Simulation summary

Formula & Case & Functional & Remark & Result \\
\hline
bare Ru(0001) surface & band of the antisymmetric deformation of CH3 bonded to N (mixed with the umbrella of CH3 bonded to N; the lower in wavenumber of 2 such; 4 modes per cell) at the reacting site after the step Ta(NMe2)5 → Ta(NMe2)4* + NMe2*, A$_{cell}$ = 1.0 nm² & PBEsol & not checked against measurements; another conformer than in r2SCAN+rVV10; the product may have lower forms & surface-normal component of the infrared intensity per cell 0.4 km/mol \\
amorphous SiO2 with 2.1 OSiMe3 and 2.1 OH per nm² & surface Si atom (bonded to O and 2 C, and to O of the adsorbate; 1.8 Å below the adsorbate-free surface's top heavy atom) beside reacted MeCHO (turned into C3H7O (with CH3 from the slab, on Si)), coverage 0.69 per nm² & HSE06 ΔSCF on r²SCAN+rVV10 geometries & its lab check passed, but had no case like this; one small patch, and a learned potential made the glass; the surface is metastable, as it has a lower form; other products may be lower & Si 2p3/2 BE (vs. E$_{vac}$ of the adsorbate-free surface, one-point calibration to experiment) 106.20 eV; silicon 2p3/2 core-electron binding energy shift (ΔCEBE) from the same level in the substrate -2.22 eV \\
tungsten substituted for silicon at the (101) twin boundary in MnP-structured NiSi & area per solute atom of 1.01 nm² & r2SCAN & not checked against measurements & segregation energy at the most stable site, relative to a substitutional site in bulk NiSi (negative = favorable segregation) -1.39 eV \\
NH$_3$ adsorbed on a (211) iridium surface already carrying 1.6 ethylcyclopentadienyl ligands per square nanometer & lateral cell area: 1.82 nm² & rev-vdW-DF2 & this method missed its lab check on clean surfaces & adsorption energy, with more negative values meaning stronger binding -1.13 eV \\
a-InGaO (In:Ga = 1:1) & Ga atom (bonded to 4 O; 3.04 Å from the defect) at an O vacancy holding two H (charge 0; as two H on metals; the missing O was bonded to 3 In and 1 Ga; nearest metals In at 1.9 Å, In at 2.1 Å, Ga at 2.4 Å, In at 2.5 Å and In at 3.9 Å) & r2SCAN & such values missed their lab check; a learned potential made the glass & ⁷¹Ga C_Q -27.7 MHz; quadrupolar asymmetry parameter η$_Q$ 0.73 \\
TiO$_2$(001) (anatase, hydroxylated, terminal OH at 4.7 nm⁻²) & C atom (bonded to 3 H and N; one of 2 alike) of intact adsorbed HNMe2, θ = 0.78 nm⁻² & r²SCAN on r²SCAN+rVV10 geometries & the real surface's full reconstruction is left out; at best metastable, as a reacted form is lower & ground-state Bader charge of C 0.34 e; final-state partial charge on C from Bader analysis, including the charge of the core hole -0.79 e; change in adsorbate Bader electron population from the ground state to the core-hole state (overestimates electron transfer) 0.14; spread of initial-state C 1s binding-energy shifts over like sites (maximum minus minimum) 0.25 eV \\
a-GaZnO (Ga:Zn = 2:1) & O atom (neighbours Ga at 1.89 Å (which has 3 O), Ga at 1.89 Å (4 O), Zn at 1.95 Å (4 O); 3.06 Å from the defect) at an O vacancy (charge 0; the missing O was bonded to 3 Ga; nearest metals Ga at 1.3 Å, Ga at 1.8 Å, Ga at 2.9 Å, Zn at 3.4 Å and Ga at 3.5 Å), broadened by 1 eV, energy scale aligned to the experimental peak of ZnO & r²SCAN with half a core hole & such values missed their lab check; a learned potential made the glass; includes a lasting rearrangement of the glass & oxygen K-edge photoabsorption onset (defined by σ reaching 0.25 Mb) 532.49 eV; center of gravity of the O K-edge absorption from 528 to 548 eV 539.26 eV; O K-edge XANES peak energy (peak 1 of 4) 534.5 eV; absorption peak position E$_{peak}$ at the O K edge (peak 2 of 4) 539.2 eV; O K-edge absorption peak energy (3rd of 4 peaks) 543.5 eV; location of the 4th of 4 maxima in the O K-edge absorption cross-section 546.1 eV \\
monoclinic hafnia & Lu-Si pair (LuHf–SiHf), charge 0, spin 1/2, about C1 symmetry, nucleus: Lu with 7 O at 2.13 to 2.85 Å, part of the defect, 4.64 Å from the atom with the most spin & r²SCAN on HSE06 geometries & a lower, rearranged state exists; the isotropic part lacks core polarization & Fermi contact hyperfine coupling of ¹⁷⁵Lu 9.84 MHz; anisotropic ¹⁷⁵Lu hyperfine constant b (A∥ = a + 2b) 3.43 MHz \\